Q: What does HSE06 give for a defect pair of a C atom occupying an O lattice site and a Zr atom occupying a Hf lattice site in polar orthorhombic HfO₂ (space group Pca2₁, no. 29) (charge +1, spin 1/2, on the O site with 4 Hf at a mean 2.18 Å, about C1 symmetry, nucleus: Hf with 6 O at 2.05 to 2.24 Å and 1 C at 2.36 Å, 2.36 Å from the atom with the most spin) (remark: the electron may be partly the host's own; the isotropic part lacks core polarization)?
A: The hafnium-177 hyperfine interaction tensor eigenvalue closest to zero is 70.4 MHz, the principal component of A(¹⁷⁷Hf) with the second-largest magnitude is 71.8 MHz and the hafnium-177 hyperfine interaction tensor eigenvalue farthest from zero is 95.1 MHz.